Simulation summary

La2YFe2RuSi6 (C2/m) | DFT-HSE06 | volume 17.7 Å³ per atom
Ca1 Cd2 Cs2 Se4 (#12), -3% biaxial strain in the (010) plane | DFT-PBEsol | energy relative to the unstrained cell 8.512 meV/atom | mean in-plane stress, positive in tension -1.503 GPa
Ag2 Cu2 La1 Lu1 Zn6 (#44) | PBEsol+D3(BJ) (remark: doubtful: it includes the strain energy of another functional's geometry) | energy of mixing from LaAgCuZn3 and LuAgCuZn3 in the P-6m2 structure 7.318 meV/atom
Mg6 O1 S3 Se2 (#1) | DFT-r2SCAN | mean electron mass 0.27 electron masses